1. L21 AlRu<sub>2</sub>Nb, Mo<sub>Al</sub> center, substitution level 1/8: rMS-RPBEl electronic DOS in a window of about ±0.4 eV centered on the Fermi energy 0.280 states/eV per atom
2. trigonal hafnium tantalum carbide (HfTa<sub>3</sub>C<sub>2</sub>) [P-3m1], Na<sub>Hf</sub> center, Na doping level: 16.7%: DFT-LDA electronic DOS in a window of about ±0.4 eV centered on the Fermi energy 0.529 states/eV per atom